Within PET-OMat-S (machine-learned potential), HgPbSTe [#160] is found to have a formation energy from the elements of -0.15 eV atom⁻¹.

Within PBEsol, Ge3Si3N8 [P-6] (+1.5% biaxial strain in the (0001) plane) is found to have an a-axis length of 7.951 Å, a unit-cell parameter c of 2.976 Å, a mass per unit volume of 4.221 g/cm³, a mean nearest-neighbor separation of 1.778 Å, a min. Ge–1NN distance of 1.830 Å and a longest Ge bond length in the first coordination shell of 1.874 Å.

Within mBJ, Pb₂SnTiO₆ [#123] is found to have a mh* (harmonic average over directions) of 0.652 m_0.

CdGeNBi [#156] was studied in PBE, where its frequency of the lowest Γ-point optical mode (negative values denote imaginary frequencies) equals 48.85 cm⁻¹.

Within Tersoff (force field), ordered Ge₀.₆Si₀.₄ [#160] (biaxially strained by -0.8% in the (0001) plane) is found to have a strain energy of 1.721 meV/atom and an average in-plane stress (σxx + σyy)/2 (tensile > 0) of -1.618 GPa.

Within GLLB-SC, KInTe₂ [#140] (biaxially strained by +3% in the (110) plane) is found to have a theoretical minimum direct band gap of 2.169 eV.

LuBiAl₂O₆ [#146] was studied in HSE06@PBE, where its theoretical bandgap equals 4.25 eV.

In experiments on CdSO4 (Pmn21), the density is 4.691 g/cm³ (given as specific gravity). CdSO₄ [#63] was studied in r2SCAN, where its mass per unit volume equals 4.729 g/cm³, its mean nearest-neighbor separation equals 1.607 Å, its a-axis length equals 6.788 Å, its b lattice parameter equals 6.315 Å, its unit-cell parameter c equals 6.831 Å and its Cd-site bond length averaged over the 8 nearest neighbours equals 2.436 Å.